Compound  Space group  Case  Theory  Remark  Formation energy [eV/atom]  measured
Ba2Cu2BiAs  P-3m1, #164  2/2 superlattice  DFT-HSE06  doubtful: it includes the strain energy of another functional's geometry  -0.80  -
AgAlSe2 (silver aluminium diselenide)  Pmn2_1, #31  -  DFT-HSE06  doubtful: it includes the strain energy of another functional's geometry  -0.66  -
zinc-blende indium mononitride  -  -  DFT (LDA)  -  -0.20  InN (P63mc): formation enthalpy = -0.104 eV/atom (298 K)
Mo4Rh2CoNi  P21/m  2 + 2 superlattice  DFT-PBEsol  -  -0.11  -
B19 WIr  Pmma  -  r2SCAN-L  doubtful: it includes the strain energy of another functional's geometry  -0.27  -
VPt  P4/mmm  -  DFT (LDA)  -  -0.57  -
YLuNb2O8  C2  1 + 1 superlattice  MACE-MPA-0+D3(BJ) (machine-learned potential)  -  -3.33  -
ZrTiIr4Cu2  P4/mmm, #123  1/1 superlattice  PET-OMat-S (machine-learned potential)  -  -0.54  -
RuNi  P4/nmm, #129  -  MACE-MPA-0 (machine-learned potential)  -  0.11  -
MgCdZnHgSe4  Pm, #6  2/2 superlattice  OFR2  doubtful: it includes the strain energy of another functional's geometry  -0.72  -
Cu5Au5Sn2  P2  1 + 1 superlattice  LAK  doubtful: it includes the strain energy of another functional's geometry  0.06  -
MnPd2Pt2Ni3  I4mm, #107  1/1 superlattice  DFT-r2SCAN  doubtful: it includes the strain energy of another functional's geometry  -0.20  -
Ag2O3  Fdd2  -  optB88-vdW  doubtful: it includes the strain energy of another functional's geometry  -0.22  formation enthalpy = 33.9 kJ/mol (298 K)
LaPdGe2  Cmcm, #63  -  DFT-r2SCAN  -  -0.90  -
PNBrCl  Cm, #8  2/2 superlattice  MS1  doubtful: it includes the strain energy of another functional's geometry  -0.53  -
Zr3Sn  P63/mmc  -  MACE-MPA-0 (machine-learned potential)  -  -0.38  -
Zr2Mn2GaGeC2  P-6m2, #187  1/1 superlattice  DFT-r2SCAN  doubtful  -0.39  -
Sr2Li2BiSbTe6  P-1, #2  2/2 superlattice  DFT-HSE06  -  -0.96  -
MnCuCo4Sn2  P4/mmm  2 + 2 superlattice  vdW-DF2  -  0.20  -
TiWSi2O8  Pmm2, #25  2/2 superlattice  DFT-PBEsol  -  -2.56  -
SrInBi2  P4/mmm, #123  -  PET-MAD-S 1.6 (machine-learned potential)  -  -0.51  -
AlGaTe2  P4/mmm, #123  1/1 superlattice  r2SCAN+D3(BJ)  -  -0.25  -
Pt3Au  Pm-3m, #221  -  MACE-MPA-0 (machine-learned potential)  -  0.07  -
Sr2CaNBi  P4/mmm, #123  -  SCAN  doubtful: it includes the strain energy of another functional's geometry  -1.08  -